Simulation summary

According to r2SCAN meta-GGA, an O atom (bonded to 1 In, 1 Ga and 1 Zn; 3.83 Å from the defect) at interstitial H (charge -1; as a hydroxyl; nearest metals Ga at 2.3 Å, Ga at 2.4 Å, Ga at 3.0 Å, Ga at 3.0 Å and Ga at 3.1 Å) in low-density amorphous structure of InGaZnO4 at 5.53 grams per cubic centimetre (remark: such values missed their lab check; a learned potential made the glass; metals trap two of the electrons, and in HSE06 such forms are almost never as stable as charge +1; includes a lasting rearrangement of the glass) has a nuclear quadrupole coupling constant C_Q of ¹⁷O of -4.87 MHz and a quadrupolar asymmetry parameter ηQ of 0.76.